{"compound": "La2N2S", "space_group": "#15", "method": "Boltzmann equation in r2SCAN", "share of the lattice thermal conductivity that is tunnelling between modes at 300 K by the Boltzmann equation in r2SCAN [%]": 4.91, "ratio of the lattice thermal conductivity in r2SCAN at 300 K in the best direction to that in the worst": 1.29, "lattice thermal conductivity in r2SCAN at 300 K in the worst direction [W/(m K)]": 2.99, "mean width of the phonons, as a share of their frequency, in r2SCAN at 300 K [%]": 2.3, "mean lattice thermal conductivity at 300 K by the Boltzmann equation in r2SCAN [W/(m K)]": 3.42}
{"compound": "B1 barium oxide", "method": "PBEsol, with the gap widened to HSE06's", "electronic permittivity with the gap widened to HSE06's": 3.7, "static permittivity with the gap widened to HSE06's": 158.7}
{"compound": "Sc5Sb4S", "space_group": "I4/m", "system": "spin-orbit: if heavy", "method": "the bands' velocities (r2SCAN, with PBEsol's spin-orbit correction)", "plasma energy in r2SCAN [eV]": 3.09}
{"compound": "Ag2CdSnSe3S", "space_group": "#7", "method": "r2SCAN+rVV10", "density [g/cm³]": 5.59, "energy above competing phases [meV/atom]": 13, "cohesive energy [eV/atom]": 3.19}
{"compound": "KBaZn4As4", "space_group": "#123", "system": "(001) surface plane", "method": "r2SCAN+rVV10", "surface energy [J/m2]": 0.39}
{"compound": "Ge3Si", "space_group": "P-4m2", "method": "Boltzmann equation in r2SCAN", "share of the lattice thermal conductivity that is tunnelling between modes at 300 K by the Boltzmann equation in r2SCAN [%]": 0.00, "ratio of the best direction's lattice thermal conductivity to the worst's at 300 K by the Boltzmann equation in r2SCAN": 1.20, "lattice thermal conductivity in its worst direction at 300 K by the Boltzmann equation in r2SCAN [W/(m K)]": 48.33, "mean width of the phonons, as a share of their frequency, at 300 K by the Boltzmann equation in r2SCAN [%]": 0.30, "mean lattice thermal conductivity in r2SCAN at 300 K [W/(m K)]": 54.9}
{"compound": "MgCd3Se4", "space_group": "I-42m", "method": "HSE06", "computed least direct gap [eV]": 2.04}
{"compound": "Sc2RuZn3", "space_group": "R-3m", "system": "(21-31) surface", "method": "r2SCAN", "surface energy [J/m2]": 1.57}
{"compound": "MoGeAs", "space_group": "#12", "system": "(10-1) surface plane", "method": "r2SCAN", "surface energy [J/m2]": 1.21}
{"compound": "ScNi5", "space_group": "P6/mmm", "method": "r2SCAN", "largest atomic moment [μB]": 0.52, "magnetisation [T]": 0.30, "size of the spin polarisation at Fermi level [%]": 51, "lead of parallel spins over the best other order [meV per magnetic atom]": 24}
{"compound": "ZrBe13", "space_group": "Fm-3c", "method": "r2SCAN", "net moment [μB/atom]": 0.00}
{"compound": "Cr2B", "space_group": "I4/mcm", "system": "(111) surface, no spin", "method": "r2SCAN", "surface energy [J/m2]": 3.92}
{"compound": "YMoO3", "space_group": "#62", "method": "derived from displacements and Berry phases for the dielectric response (r2SCAN+U+rVV10)", "lowest polar vibration [cm⁻¹]": 111}
{"compound": "Pd5B", "space_group": "#12", "system": "(010) surface plane", "method": "r2SCAN", "surface energy [J/m2]": 1.60}
{"compound": "ThTc2Si2", "space_group": "#139", "method": "r2SCAN, harmonic", "lowest optical phonon at Γ (negative if imaginary) by r2SCAN [cm⁻¹]": 78, "highest phonon at Γ without the LO shift by r2SCAN [cm⁻¹]": 387, "lowest phonon among the waves that double the cell (negative if imaginary) by r2SCAN [cm⁻¹]": 63, "most imaginary phonon (negative, or 0 if there is none) by r2SCAN [cm⁻¹]": 0, "top of the phonon spectrum by r2SCAN [cm⁻¹]": 395, "mean phonon frequency by r2SCAN [cm⁻¹]": 215}
{"compound": "Ba2Sc2O5", "space_group": "Ima2", "method": "PBE0", "static permittivity": 18.1}
{"compound": "Y2SiS", "space_group": "#141", "system": "temperature: 300", "method": "Boltzmann equation in the hybrid HSE06", "remark": "without scattering by electrons; metallic, and in good metals electrons carry most of the heat; the lattice part leaves out scattering by electrons, so may be too high", "mean lattice thermal conductivity at 300 K by the Boltzmann equation in HSE06 [W/(m K)]": 14.42, "lattice thermal conductivity in its worst direction at 300 K by the Boltzmann equation in HSE06 [W/(m K)]": 11.47, "ratio of the best direction's lattice thermal conductivity to the worst's at 300 K by the Boltzmann equation in HSE06": 1.39}
{"compound": "ScGeTe4", "space_group": "#2", "system": "(001) surface plane", "method": "r2SCAN+D4", "surface energy [J/m2]": 0.12}
{"compound": "Pm6ZnSe4", "space_group": "#63", "method": "r2SCAN, with independent particles", "film's extinction coefficient k at 365 nm": 1.28, "film's refractive index n at 365 nm": 1.73}
{"compound": "V5O12", "space_group": "P21/c", "method": "r2SCAN+U with the gap of HSE06, with independent particles", "film's extinction coefficient k at 365 nm": 0.11, "film's refractive index n at 365 nm": 2.83}
{"compound": "TlIBr2", "space_group": "#166", "method": "DD-r2SCANH with spin-orbit coupling", "excess of the least direct gap over the band gap by DD-r2SCANH [eV]": 0.49}
{"compound": "ordered Cd0.2Zn0.8O", "space_group": "#156", "method": "r2SCAN", "density [g/cm³]": 5.96, "energy above competing phases [meV/atom]": 45, "cohesive energy [eV/atom]": 3.61}
{"compound": "orthorhombic CaTiO3", "space_group": "Pnma", "method": "DD-RSH-CAM", "computed excess of the least direct gap over the band gap by DD-RSH-CAM [eV]": 0.00}
{"compound": "CdI2-type silicon disulfide", "method": "r2SCAN+rVV10", "density [g/cm³]": 2.79, "energy above competing phases [meV/atom]": 98, "cohesive energy [eV/atom]": 4.31, "experiment": "SiS2 (Ibam): density = 2020 kg/m³ (298 K), cohesive energy = 4.21 eV per atom (heats of formation)"}